First-principles data

AgLiC2 [P-6m2], -3% biaxial strain parallel to (0001) by r2SCAN meta-GGA => harmonic average of the effective mass of holes over crystal directions 1.227 mₑ, strain-induced change in total energy 6.836 meV/atom, mean in-plane stress (negative in compression) -2.148 GPa
Zn4FeMn [Immm], under +3.38% shear between [100] and [001] by vdW-DF-cx => density of states within about 0.2 eV of the Fermi energy 0.572 states/eV per atom, spin polarization near the Fermi level -44.22 %, highest spin magnetic moment among all atomic sites 3.168 μB